Formula, Symmetry, Method, Result
LiTaO3, Pnma, DFT (r2SCAN), Ta–O nearest-neighbor distance 1.91 Å; Li–O nearest-neighbor distance 1.93 Å
Sr4CuZnW2O12, P4/m, DFT (r2SCAN), W–O nearest-neighbor distance 1.91 Å; Cu–O nearest-neighbor distance 2.00 Å; Zn–O nearest-neighbor distance 2.03 Å; Sr–O nearest-neighbor distance 2.59 Å
RbCuF3, I4/mcm, DFT (r2SCAN), Cu–F nearest-neighbor distance 1.88 Å; Rb–F nearest-neighbor distance 2.91 Å
SrHgO2, R-3m, DFT (r2SCAN), Hg–O nearest-neighbor distance 1.96 Å; Sr–O nearest-neighbor distance 2.52 Å
Cd2OS, Cmc2_1, DFT (r2SCAN), Cd–O nearest-neighbor distance 2.14 Å; Cd–S nearest-neighbor distance 2.56 Å
Cs2AgVS4, Fddd, r2SCAN+rVV10, V–S nearest-neighbor distance 2.17 Å; Ag–S nearest-neighbor distance 2.50 Å; Cs–S nearest-neighbor distance 3.46 Å
Ag3WO3F3, R3, DFT (r2SCAN), W–O nearest-neighbor distance 1.78 Å; W–F nearest-neighbor distance 2.07 Å; Ag–O nearest-neighbor distance 2.31 Å; Ag–F nearest-neighbor distance 2.38 Å
EuHg2, P6/mmm, DFT (r2SCAN), Hg–Hg nearest-neighbor distance 2.88 Å; Eu–Hg nearest-neighbor distance 3.43 Å
Ca(PF6)F, P-1, DFT (r2SCAN), P–F nearest-neighbor distance 1.58 Å; Ca–F nearest-neighbor distance 2.27 Å
6H-BaCrO3, P63/mmc, r2SCAN+U, Cr–O nearest-neighbor distance 1.86 Å; Ba–O nearest-neighbor distance 2.82 Å
SrLuCuS3, Cmcm, DFT (r2SCAN), Cu–S nearest-neighbor distance 2.31 Å; Lu–S nearest-neighbor distance 2.68 Å; Sr–S nearest-neighbor distance 2.98 Å
ordered K2.5Na0.5S2O6Cl, P4/mnc, DFT (r2SCAN), S–O nearest-neighbor distance 1.46 Å; Na–O nearest-neighbor distance 2.33 Å; Na–Cl nearest-neighbor distance 2.72 Å; K–O nearest-neighbor distance 2.84 Å; K–Cl nearest-neighbor distance 3.06 Å